DFT results

Within r2SCAN meta-GGA, crystalline W3MoC4 on amorphous ZrO2 with 4.5 O/nm² between them (remark: a learned potential made the glass) is found to have an electrode work function (WF) after interface cleavage of 6.267 eV.